Relaxed structures from a DFT study of interstitial O near the interface of SiO2 on Si0.75Ge0.25(001) strained to Si

They can include metastable forms and reference structures, such as a clean host or a free molecule. Learned potentials proposed many of the starting structures, and made any amorphous part.

A periodic cell (Ge20H6O70Si113), relaxed in r2SCAN:
209
Lattice="10.8886 0 0 0 10.8886 0 0.5327 0.1803 30.2467" pbc="T T T"
O 2.816 8.179 0.162
O 8.339 2.68 0.268
Si 1.656 7.08 0.587
Si 3.942 9.292 0.646
Si 1.267 1.179 0.688
Si 4.371 4.142 0.664
Si 7.245 1.55 0.764
Si 9.435 3.775 0.836
Si 7.422 7.327 0.821
Si 9.111 9.026 0.818
Si 2.798 5.423 1.881
Si 5.666 2.759 2.041
Si 8.306 5.481 2.007
Si 0.091 8.154 1.989
Si 5.564 8.182 1.979
Si 2.829 10.896 1.983
Si 0.066 2.585 2.133
Si 8.275 10.828 2.1
Si 4.211 1.389 3.325
Si 1.494 4.044 3.319
Si 4.188 6.768 3.293
Si 6.977 4.119 3.416
Si 9.695 6.767 3.399
Si 1.463 9.525 3.351
Si 6.844 9.537 3.426
Si 9.619 1.27 3.495
Si 2.873 2.744 4.712
Si 2.86 8.162 4.678
Si 8.295 8.17 4.718
Si 8.312 2.733 4.777
Ge 0.136 5.377 4.774
Ge 5.524 5.431 4.759
Ge 0.116 10.81 4.832
Ge 5.501 10.902 4.798
Ge 1.513 1.381 6.148
Ge 1.527 6.814 6.138
Ge 6.93 1.396 6.179
Si 9.653 4.038 6.188
Si 4.182 4.064 6.165
Ge 6.939 6.827 6.151
Si 4.148 9.494 6.151
Si 9.606 9.468 6.191
Si 2.865 5.435 7.549
Si 8.3 5.42 7.524
Si 10.999 8.145 7.532
Si 5.54 8.186 7.531
Si 2.838 10.868 7.536
Si 8.29 10.875 7.55
Si 5.549 2.749 7.551
Si 11.012 2.71 7.56
Si 4.181 1.376 8.871
Si 9.635 1.36 8.92
Si 1.507 4.06 8.896
Si 6.945 4.079 8.903
Si 4.201 6.824 8.912
Si 9.646 6.785 8.882
Si 1.473 9.507 8.889
Si 6.911 9.528 8.896
Si 8.292 8.159 10.22
Si 2.881 2.736 10.271
Si 8.299 2.745 10.292
Ge 5.572 5.438 10.293
Ge 11 5.4 10.27
Si 2.849 8.198 10.275
Ge 5.522 10.908 10.268
Ge 10.993 10.855 10.298
Si 9.591 9.472 11.644
Ge 1.53 1.371 11.68
Ge 6.887 1.419 11.698
Si 4.215 4.069 11.692
Si 9.653 4.064 11.705
Ge 1.51 6.791 11.67
Ge 6.975 6.833 11.698
Si 4.162 9.569 11.682
Si 11.039 2.723 13.049
Si 10.933 8.104 13.002
Si 5.558 8.244 12.995
Si 8.222 10.831 12.98
Si 2.908 5.434 13.065
Si 8.335 5.436 13.097
Si 2.858 10.909 13.134
Si 5.537 2.788 13.158
Si 9.602 1.295 14.247
Si 1.412 9.435 14.306
Si 1.553 4.065 14.41
Si 4.266 6.892 14.361
Si 6.88 9.543 14.424
Si 6.976 4.141 14.502
Si 9.648 6.807 14.499
Si 4.184 1.43 14.555
Si 10.898 10.763 15.579
Si 8.378 2.662 15.702
Si 2.802 8.166 15.684
Ge 11.091 5.421 15.821
Ge 5.77 5.754 15.831
Si 8.282 8.245 15.793
Si 3.028 2.984 15.942
Ge 5.582 10.937 15.901
O 1.081 0.907 16.273
Si 10.084 3.623 16.985
Si 4.211 4.617 17.075
Si 1.82 6.59 17.117
Si 3.943 9.633 17.067
Si 9.425 9.779 17.099
Si 7.301 1.181 17.156
Si 0.818 2.01 17.432
O 2.326 2.628 17.444
Ge 6.934 7.215 17.469
O 3.03 5.618 17.647
O 8.37 10.923 17.653
H 3.011 10.553 17.776
O 5.026 3.995 18.34
H 9.664 3.983 18.351
O 1.121 7.249 18.431
O 10.006 9.001 18.424
O 6.82 2.042 18.46
Si 5.332 8.598 18.575
O 11.207 1.196 18.741
Si 6.346 3.457 19.091
O 7.57 4.528 19.097
O 9.604 6.451 19.165
Si 10.648 7.703 19.165
Si 8.016 6.084 19.334
O 5.928 9.897 19.407
O 4.747 7.573 19.725
Si 10.963 1.236 20.336
O 5.905 3.218 20.61
O 9.38 1.179 20.733
O 11.058 8.152 20.664
O 0.74 2.606 20.843
O 7.724 6.42 20.908
Si 5.662 10.452 20.912
O 4.744 0.882 20.995
O 0.76 10.783 20.951
O 3.321 3.024 21.254
Si 4.538 7.738 21.328
Si 4.794 2.427 21.469
O 7.096 10.823 21.526
O 1.606 4.975 21.62
Si 11.003 9.456 21.622
O 3.029 7.286 21.682
O 4.871 9.28 21.716
Si 8.629 0.254 21.847
Si 1.822 3.358 21.77
O 9.437 9.743 21.937
O 5.517 6.791 22.181
Si 7.028 6.273 22.368
Si 2.361 6.08 22.527
O 7.007 4.743 22.901
O 5.323 2.61 22.99
O 0.905 9.176 22.997
O 8.683 0.994 23.269
O 1.54 2.811 23.261
O 3.518 5.26 23.313
O 7.746 7.217 23.476
O 1.4 6.693 23.664
Si 6.267 3.632 23.83
H 1.964 3.229 24.017
Si 0.757 8.081 24.173
O 10.105 7.776 24.45
O 7.356 2.775 24.643
Si 8.058 1.328 24.71
Si 8.574 7.561 24.819
O 5.336 4.382 24.921
Si 3.915 5.131 24.867
O 6.925 0.23 25.14
O 2.713 4.234 25.509
O 4.063 6.588 25.535
O 1.456 8.609 25.514
O 8.095 8.885 25.609
O 9.316 1.35 25.731
O 8.423 6.335 25.856
O 5.527 8.811 25.863
Si 6.828 9.778 26.054
O 0.782 2.579 26.337
H 2.737 10.646 26.269
O 9.265 4.08 26.505
Si 4.637 7.661 26.603
Si 2.192 9.366 26.738
Si 1.977 3.574 26.795
Si 10.259 1.966 26.875
Si 8.87 5.54 27.168
O 3.38 8.403 27.285
O 3.087 2.699 27.568
O 6.861 10.269 27.601
O 9.447 3.175 27.67
O 5.305 4.168 27.692
O 1.464 4.784 27.72
O 5.489 6.844 27.717
O 10.137 6.193 27.948
O 10.509 0.854 28.002
O 1.164 9.618 27.957
O 5.287 1.477 28.051
O 7.626 5.37 28.169
Si 4.517 2.873 28.286
Si 6.03 5.462 28.366
Si 6.12 0.264 28.735
Si 0.524 5.58 28.759
Si 11.074 10.509 28.872
O 1.427 6.719 29.473
O 9.889 9.579 29.462
H 7.681 7.321 29.625
O 5.12 10.18 29.56
O 7.221 0.944 29.692
H 2.291 2.208 29.846
O 4.307 3.197 29.862
O 10.861 4.548 29.859
O 5.719 5.409 29.962
O 0.923 11.066 30.196

A periodic cell (Ge20H6O70Si113, charge -2), relaxed in r2SCAN:
209
Lattice="10.8886 0 0 0 10.8886 0 0.5327 0.1803 30.2467" pbc="T T T"
O 2.831 8.224 0.149
O 8.332 2.725 0.368
Si 1.657 7.107 0.479
Si 4.432 4.12 0.552
Si 3.941 9.349 0.613
Si 1.248 1.263 0.653
Si 7.452 7.37 0.723
Si 9.144 9.104 0.691
Si 7.264 1.562 0.776
Si 9.443 3.841 0.826
Si 2.825 5.43 1.763
Si 2.807 0.058 1.946
Si 0.093 8.184 1.899
Si 5.588 8.214 1.91
Si 5.665 2.773 2.024
Si 8.284 5.533 1.98
Si 0.056 2.631 2.132
Si 8.31 10.837 2.082
Si 4.194 6.785 3.21
Si 4.201 1.415 3.299
Si 1.519 4.087 3.262
Si 9.695 6.818 3.344
Si 1.454 9.547 3.295
Si 6.967 4.155 3.385
Si 6.86 9.552 3.385
Si 9.627 1.296 3.481
Si 2.865 8.183 4.614
Si 2.872 2.781 4.683
Si 8.309 2.766 4.747
Ge 0.146 5.418 4.715
Ge 5.51 5.461 4.721
Si 8.303 8.197 4.693
Ge 5.505 0.03 4.756
Ge 0.121 10.826 4.807
Ge 1.514 1.407 6.12
Ge 6.926 1.422 6.147
Si 4.178 4.096 6.142
Si 9.662 4.074 6.145
Ge 1.529 6.847 6.098
Ge 6.936 6.85 6.119
Si 4.148 9.512 6.109
Si 9.606 9.496 6.172
Si 11.009 2.739 7.532
Si 5.545 2.773 7.527
Si 8.301 5.443 7.496
Si 2.857 5.465 7.524
Si 5.538 8.209 7.505
Si 11.002 8.169 7.509
Si 2.842 10.89 7.506
Si 8.286 10.904 7.528
Si 4.18 1.399 8.852
Si 9.63 1.39 8.9
Si 1.502 4.087 8.877
Si 6.945 4.101 8.881
Si 4.196 6.85 8.893
Si 9.644 6.81 8.861
Si 1.474 9.532 8.868
Si 6.908 9.553 8.877
Si 8.29 8.183 10.206
Si 2.876 2.76 10.255
Si 8.292 2.767 10.282
Ge 10.993 5.424 10.26
Ge 5.567 5.459 10.275
Si 2.844 8.221 10.264
Ge 5.517 10.931 10.257
Ge 10.99 10.88 10.28
Si 9.59 9.495 11.636
Ge 1.525 1.395 11.669
Ge 6.88 1.439 11.697
Si 4.21 4.092 11.684
Si 9.645 4.088 11.698
Ge 1.503 6.815 11.667
Ge 6.967 6.856 11.687
Si 4.156 9.591 11.675
Si 11.033 2.745 13.042
Si 10.93 8.132 13.008
Si 5.548 8.263 12.992
Si 8.218 10.848 12.98
Si 2.903 5.456 13.066
Si 8.325 5.458 13.093
Si 2.85 10.931 13.131
Si 5.524 2.81 13.16
Si 9.601 1.315 14.246
Si 1.413 9.461 14.322
Si 1.544 4.083 14.412
Si 4.258 6.915 14.371
Si 6.872 9.556 14.426
Si 6.963 4.167 14.504
Si 9.635 6.829 14.499
Si 4.168 1.449 14.565
Si 10.883 10.779 15.593
Si 8.368 2.682 15.693
Si 2.805 8.193 15.71
Ge 11.081 5.442 15.82
Ge 5.757 5.776 15.85
Si 8.253 8.243 15.808
Ge 5.572 10.95 15.904
Si 2.999 2.995 15.964
O 1.044 0.912 16.332
Si 10.064 3.649 16.984
Si 7.292 1.2 17.15
Si 4.194 4.63 17.085
Si 1.802 6.612 17.132
Si 3.959 9.649 17.11
Si 9.403 9.782 17.096
Si 0.777 2.026 17.483
O 2.288 2.648 17.462
Ge 6.923 7.222 17.517
O 8.356 10.937 17.641
O 3.013 5.635 17.651
H 3.015 10.586 17.779
O 5.017 4.013 18.341
H 9.617 4.032 18.333
O 6.808 2.063 18.442
O 1.094 7.259 18.442
O 9.987 9.003 18.413
Si 5.344 8.628 18.649
O 11.137 1.243 18.794
Si 6.323 3.459 19.114
O 7.548 4.531 19.129
O 9.585 6.465 19.188
Si 10.626 7.722 19.192
Si 8.004 6.08 19.405
O 5.954 9.916 19.479
O 4.756 7.592 19.776
Si 10.91 1.282 20.407
O 5.857 3.178 20.607
O 11.037 8.197 20.672
O 9.338 1.24 20.834
O 0.702 2.659 20.865
O 4.679 0.868 21.01
O 7.731 6.393 20.97
Si 5.657 10.477 20.991
O 0.708 10.817 20.989
O 3.264 3.038 21.192
Si 4.556 7.731 21.396
Si 4.719 2.425 21.476
O 7.059 10.93 21.619
O 1.583 5.009 21.663
O 3.04 7.291 21.72
Si 10.949 9.483 21.666
Si 1.798 3.393 21.803
O 4.898 9.275 21.775
O 9.373 9.76 21.916
Si 8.606 0.3 21.969
O 5.537 6.768 22.215
Si 7.037 6.21 22.454
Si 2.343 6.107 22.589
O 6.967 4.647 22.867
O 5.193 2.629 22.994
O 0.836 9.194 23.033
O 1.579 2.786 23.268
O 8.741 0.96 23.413
O 3.48 5.269 23.364
O 7.755 7.091 23.579
O 1.377 6.742 23.691
Si 6.202 3.591 23.849
H 1.758 3.247 24.094
Si 0.698 8.104 24.238
O 10.061 7.781 24.494
O 7.188 2.642 24.649
Si 8.035 1.286 24.854
O 5.323 4.418 24.915
Si 3.887 5.138 24.927
Si 8.592 7.336 24.985
O 6.957 10.97 25.157
O 1.439 8.655 25.54
O 2.715 4.246 25.588
O 4.027 6.606 25.567
O 8.036 8.662 25.745
O 9.544 3.859 25.859
O 8.535 6.085 25.917
O 5.463 8.823 25.931
O 9.122 1.39 26.007
Si 6.849 9.665 26.112
H 2.879 10.611 26.206
O 0.787 2.625 26.404
Si 4.602 7.652 26.665
Si 2.201 9.428 26.748
Si 10.044 2.516 26.878
Si 2.019 3.501 26.871
Si 9.109 4.912 27.066
O 3.326 8.391 27.342
O 3.169 2.539 27.503
O 5.247 4.173 27.612
O 5.51 6.814 27.719
O 6.914 10.185 27.657
O 10.291 5.964 27.753
O 1.161 9.865 27.897
O 10.45 1.174 28.029
O 5.446 1.487 27.97
O 1.716 4.637 27.982
O 7.674 5.153 27.983
O 9.572 3.533 28.098
Si 4.579 2.828 28.203
Si 6.141 5.394 28.243
Si 6.188 0.262 28.714
Si 0.595 5.536 28.724
Si 11.015 10.795 28.751
O 1.45 6.806 29.357
O 9.894 9.753 29.383
H 7.715 7.26 29.543
O 5.108 10.258 29.548
O 7.25 0.923 29.734
O 4.407 3.118 29.805
H 2.319 2.356 29.889
O 5.827 5.342 29.875
O 10.988 4.771 30.072
O 0.909 0.288 30.159

A periodic cell (Ge20H6O70Si113, charge -1, net moment 1 μB), relaxed in r2SCAN:
209
Lattice="10.8886 0 0 0 10.8886 0 0.5327 0.1803 30.2467" pbc="T T T"
O 8.358 2.744 0.25
O 2.856 8.244 0.157
Si 1.304 1.305 0.646
Si 4.472 4.151 0.551
Si 1.693 7.146 0.554
Si 3.984 9.37 0.593
Si 7.292 1.584 0.726
Si 7.483 7.409 0.732
Si 9.186 9.132 0.699
Si 9.457 3.833 0.817
Si 2.863 5.445 1.796
Si 2.848 0.08 1.941
Si 5.614 8.239 1.923
Si 5.713 2.8 2.02
Si 8.325 5.559 1.971
Si 0.124 8.232 1.953
Si 0.083 2.643 2.135
Si 8.336 10.874 2.076
Si 4.226 6.809 3.226
Si 4.236 1.442 3.292
Si 1.535 4.107 3.273
Si 1.494 9.591 3.315
Si 7.007 4.178 3.383
Si 9.72 6.84 3.359
Si 6.884 9.584 3.385
Si 9.645 1.321 3.485
Si 2.887 8.201 4.636
Si 2.892 2.793 4.689
Ge 0.163 5.435 4.735
Ge 5.54 5.478 4.732
Si 8.315 8.217 4.703
Ge 5.524 0.054 4.764
Si 8.328 2.784 4.766
Ge 0.141 10.852 4.824
Ge 1.53 1.428 6.132
Si 4.195 4.111 6.142
Ge 1.544 6.864 6.111
Ge 6.952 6.869 6.131
Si 4.167 9.532 6.119
Ge 6.939 1.438 6.159
Si 9.677 4.091 6.161
Si 9.621 9.513 6.178
Si 5.55 2.784 7.541
Si 2.868 5.474 7.535
Si 8.307 5.455 7.513
Si 5.544 8.22 7.52
Si 11.008 8.179 7.523
Si 2.849 10.899 7.521
Si 8.293 10.913 7.542
Si 11.018 2.751 7.55
Si 4.181 1.408 8.864
Si 9.634 1.398 8.912
Si 1.508 4.097 8.889
Si 6.946 4.111 8.893
Si 9.647 6.82 8.875
Si 4.2 6.858 8.904
Si 1.476 9.542 8.88
Si 6.911 9.561 8.888
Si 8.281 8.183 10.221
Si 2.869 2.76 10.271
Si 8.286 2.768 10.295
Ge 10.99 5.426 10.273
Ge 5.561 5.46 10.293
Si 2.838 8.222 10.277
Ge 5.512 10.932 10.27
Ge 10.984 10.881 10.297
Si 9.576 9.496 11.648
Ge 1.512 1.397 11.686
Ge 6.873 1.438 11.707
Si 4.2 4.088 11.697
Si 9.636 4.088 11.709
Ge 1.494 6.817 11.678
Ge 6.958 6.856 11.703
Si 4.146 9.592 11.686
Si 10.907 8.122 13.016
Si 5.53 8.258 13.008
Si 8.198 10.841 12.997
Si 11.008 2.737 13.062
Si 2.883 5.447 13.075
Si 8.309 5.45 13.108
Si 2.832 10.925 13.144
Si 5.51 2.798 13.172
Si 9.57 1.308 14.27
Si 1.381 9.457 14.323
Si 1.518 4.078 14.423
Si 4.235 6.903 14.376
Si 6.849 9.55 14.444
Si 6.945 4.151 14.515
Si 9.614 6.821 14.515
Si 4.151 1.437 14.578
Si 10.855 10.768 15.612
Si 8.329 2.663 15.727
Si 2.758 8.169 15.698
Ge 11.046 5.422 15.842
Ge 5.732 5.756 15.847
Si 8.229 8.233 15.822
Ge 5.538 10.929 15.93
Si 2.976 2.987 15.965
O 1.025 0.908 16.324
Si 10.034 3.623 17.01
Si 4.163 4.622 17.087
Si 1.765 6.602 17.144
Si 3.91 9.606 17.098
Si 9.372 9.769 17.123
Si 7.245 1.183 17.196
Si 0.766 2.007 17.495
O 2.271 2.64 17.461
Ge 6.899 7.181 17.512
O 2.985 5.631 17.646
O 8.323 10.922 17.661
H 2.973 10.534 17.79
O 4.977 3.995 18.338
H 9.577 4.006 18.355
O 9.949 8.977 18.431
O 6.747 2.031 18.491
O 1.063 7.251 18.456
Si 5.27 8.538 18.624
O 11.159 1.209 18.801
O 9.554 6.416 19.15
Si 6.244 3.425 19.162
O 7.481 4.489 19.186
Si 10.58 7.685 19.202
Si 7.976 6.035 19.401
O 5.828 9.843 19.443
O 4.704 7.471 19.733
Si 10.866 1.163 20.404
O 5.709 3.164 20.634
O 9.284 1.04 20.732
O 10.936 8.125 20.704
O 0.61 2.519 20.982
O 7.744 6.392 20.966
Si 5.62 10.333 20.995
O 0.709 10.71 20.961
O 4.735 0.78 21.107
Si 4.492 7.595 21.355
O 3.199 2.818 21.475
Si 4.719 2.321 21.605
O 7.085 10.59 21.55
O 2.989 7.099 21.668
O 4.789 9.145 21.735
Si 10.956 9.414 21.705
O 1.52 4.811 21.786
Si 8.553 0.216 21.973
Si 1.701 3.19 21.977
O 9.441 9.745 22.134
O 5.517 6.67 22.174
Si 7.023 6.145 22.421
Si 2.335 5.942 22.609
O 7.038 4.586 22.837
O 0.952 9.079 23.003
O 5.342 2.52 23.072
O 8.49 1.114 23.253
O 3.539 5.166 23.339
O 1.52 2.666 23.479
O 7.707 7.025 23.592
O 1.412 6.622 23.737
H 0.693 2.41 23.923
Si 6.339 3.528 23.885
Si 0.74 8.011 24.204
O 10.069 7.743 24.4
O 7.372 2.71 24.761
Si 8.314 1.346 24.948
O 5.436 4.415 24.901
Si 4.002 5.137 24.884
Si 8.637 7.243 24.908
O 10.002 1.647 25.074
O 7.4 10.787 25.113
O 4.179 6.659 25.413
O 1.385 8.559 25.562
O 2.856 4.365 25.684
O 8.784 5.828 25.686
O 8.066 8.355 25.934
O 5.568 8.872 25.863
Si 7.021 9.595 26.108
H 2.808 10.591 26.072
O 0.821 2.748 26.448
Si 4.684 7.694 26.543
O 8.443 1.539 26.69
Si 10.087 2.16 26.677
Si 2.22 9.391 26.672
Si 2.077 3.593 26.864
O 9.55 3.691 27.152
Si 9.081 5.205 27.152
O 3.394 8.402 27.233
O 3.201 2.635 27.561
O 5.418 4.149 27.632
O 5.517 6.834 27.659
O 6.965 10.109 27.664
O 10.559 1.103 27.92
O 5.446 1.453 27.948
O 1.74 4.777 27.943
O 10.274 6.11 27.853
O 1.242 9.81 27.896
O 7.729 5.396 28.046
Si 4.653 2.833 28.195
Si 6.14 5.463 28.255
Si 6.246 0.246 28.66
Si 0.629 5.59 28.747
Si 11.112 10.75 28.73
O 9.969 9.762 29.388
O 1.404 6.821 29.489
O 5.165 10.256 29.535
H 7.733 7.339 29.55
O 7.281 0.926 29.706
O 4.497 3.136 29.803
H 2.389 2.434 29.924
O 10.904 4.613 29.886
O 5.834 5.412 29.879
O 0.972 0.356 30.102

A periodic cell (Ge20H6O70Si113), relaxed in r2SCAN:
209
Lattice="10.8886 0 0 0 10.8886 0 0.5327 0.1803 30.2467" pbc="T T T"
O 2.818 8.19 0.152
O 8.361 2.697 0.266
Si 1.651 7.101 0.589
Si 3.95 9.302 0.631
Si 1.278 1.228 0.713
Si 4.36 4.128 0.655
Si 7.262 1.568 0.763
Si 7.447 7.346 0.773
Si 9.132 9.065 0.768
Si 9.474 3.763 0.863
Si 2.789 5.42 1.869
Si 2.843 0.024 1.973
Si 5.678 2.773 2.038
Si 8.332 5.504 1.979
Si 0.095 8.189 1.977
Si 5.58 8.183 1.951
Si 8.287 10.837 2.091
Si 0.069 2.58 2.19
Si 4.223 1.401 3.321
Si 1.498 4.061 3.334
Si 4.197 6.77 3.27
Si 1.474 9.545 3.345
Si 6.997 4.139 3.397
Si 9.704 6.792 3.387
Si 6.85 9.541 3.408
Si 9.614 1.26 3.519
Si 2.884 2.755 4.712
Ge 5.535 5.44 4.744
Si 2.87 8.169 4.661
Si 8.299 8.182 4.711
Si 8.312 2.745 4.776
Ge 0.137 5.399 4.773
Ge 0.128 10.811 4.843
Ge 5.511 10.907 4.788
Ge 1.52 1.393 6.148
Ge 1.535 6.83 6.133
Ge 6.943 6.838 6.143
Si 4.153 9.502 6.141
Ge 6.931 1.405 6.175
Si 4.194 4.076 6.159
Si 9.655 4.052 6.183
Si 9.611 9.472 6.192
Si 5.551 2.756 7.549
Si 2.871 5.446 7.541
Si 8.3 5.43 7.52
Si 5.544 8.196 7.525
Si 11.004 8.152 7.533
Si 2.844 10.875 7.531
Si 8.295 10.885 7.545
Si 11.016 2.723 7.556
Si 4.184 1.385 8.869
Si 9.638 1.371 8.916
Si 1.512 4.071 8.891
Si 6.947 4.088 8.899
Si 4.204 6.835 8.908
Si 9.649 6.792 8.88
Si 1.476 9.517 8.886
Si 6.915 9.538 8.892
Si 8.294 8.168 10.216
Si 2.882 2.744 10.268
Si 8.3 2.754 10.288
Ge 5.572 5.446 10.289
Ge 11.002 5.407 10.268
Si 2.849 8.206 10.272
Ge 5.525 10.917 10.266
Ge 10.996 10.864 10.295
Si 9.593 9.48 11.643
Ge 1.53 1.381 11.678
Ge 6.889 1.429 11.696
Si 4.215 4.078 11.691
Si 9.654 4.072 11.702
Ge 1.508 6.8 11.668
Ge 6.975 6.841 11.694
Si 4.162 9.577 11.677
Si 11.037 2.731 13.047
Si 10.933 8.111 13.004
Si 5.556 8.251 12.99
Si 8.226 10.843 12.978
Si 2.904 5.441 13.063
Si 8.334 5.443 13.094
Si 2.857 10.916 13.131
Si 5.536 2.796 13.157
Si 9.605 1.305 14.252
Si 1.412 9.445 14.307
Si 1.548 4.07 14.411
Si 4.259 6.901 14.355
Si 6.878 9.553 14.414
Si 6.976 4.149 14.501
Si 9.645 6.81 14.499
Si 4.18 1.438 14.554
Si 10.895 10.766 15.586
Si 8.377 2.67 15.705
Si 2.801 8.175 15.687
Ge 11.086 5.422 15.827
Ge 5.756 5.759 15.822
Si 8.272 8.249 15.783
Si 3.017 2.984 15.944
Ge 5.58 10.941 15.894
O 1.074 0.888 16.314
Si 10.086 3.618 16.994
Si 4.2 4.62 17.068
Si 1.816 6.597 17.117
Si 3.943 9.645 17.07
Si 9.415 9.777 17.093
Si 7.297 1.182 17.151
O 2.321 2.629 17.45
Ge 6.911 7.229 17.45
Si 0.815 2.003 17.462
O 3.026 5.624 17.646
O 8.366 10.924 17.65
H 3.012 10.572 17.77
O 5.014 3.99 18.329
H 9.671 3.982 18.36
O 1.12 7.257 18.433
O 10.001 9.003 18.419
O 6.807 2.034 18.456
Si 5.326 8.618 18.588
O 11.215 1.21 18.79
O 7.565 4.526 19.046
Si 6.34 3.458 19.073
O 9.596 6.446 19.125
Si 10.637 7.7 19.155
Si 8.005 6.084 19.276
O 5.93 9.912 19.424
O 4.73 7.599 19.738
Si 10.96 1.232 20.385
O 5.913 3.239 20.599
O 11.027 8.134 20.665
O 9.375 1.195 20.782
O 7.684 6.434 20.836
O 0.75 2.59 20.908
Si 5.644 10.484 20.92
O 4.726 0.915 20.988
O 0.725 10.759 20.996
O 3.332 3.062 21.262
Si 4.526 7.769 21.341
Si 4.802 2.459 21.468
Si 10.942 9.426 21.636
O 7.063 10.88 21.556
O 1.606 4.982 21.657
O 3.024 7.302 21.708
O 4.842 9.317 21.722
Si 1.837 3.366 21.807
Si 8.606 0.256 21.875
O 9.368 9.717 21.903
O 5.529 6.844 22.192
Si 7.039 6.304 22.315
Si 2.37 6.089 22.556
O 7.015 4.783 22.862
O 5.342 2.647 22.985
O 0.773 9.128 23.044
O 8.701 0.934 23.328
O 1.592 2.82 23.304
O 3.54 5.282 23.334
O 7.839 7.252 23.359
O 1.411 6.685 23.702
Si 6.294 3.678 23.809
H 2.024 3.25 24.05
Si 0.722 8.038 24.232
O 7.402 2.825 24.6
O 10.108 7.63 24.61
Si 8.053 1.362 24.735
Si 8.53 7.616 24.768
O 5.381 4.424 24.916
Si 3.95 5.155 24.886
O 6.874 0.323 25.192
O 2.767 4.236 25.534
O 1.449 8.621 25.534
O 8.075 8.997 25.461
O 4.075 6.611 25.561
O 9.285 1.433 25.786
O 8.681 5.247 25.779
O 8.029 6.565 25.944
O 5.532 8.837 25.895
Si 6.817 9.829 26.046
H 2.826 10.637 26.173
O 0.743 2.701 26.362
Si 4.646 7.679 26.636
Si 2.217 9.416 26.713
Si 2.02 3.587 26.819
Si 10.196 2.141 26.911
O 3.375 8.43 27.302
Si 8.953 4.973 27.394
O 9.4 3.426 27.49
O 3.084 2.629 27.564
O 6.906 10.266 27.608
O 5.232 4.182 27.673
O 5.508 6.849 27.737
O 1.613 4.801 27.794
O 1.175 9.811 27.886
O 5.329 1.48 28.023
O 10.131 5.947 27.966
O 10.465 1.042 28.063
O 7.598 5.204 28.222
Si 4.516 2.85 28.274
Si 6.012 5.441 28.363
Si 6.149 0.269 28.729
Si 0.579 5.525 28.799
Si 11.071 10.649 28.842
O 9.918 9.665 29.423
O 1.373 6.752 29.493
O 5.136 10.192 29.548
H 7.702 7.302 29.582
O 7.24 0.96 29.691
H 2.29 2.31 29.911
O 4.339 3.156 29.858
O 10.98 4.459 29.904
O 5.677 5.412 29.956
O 0.937 0.253 30.181
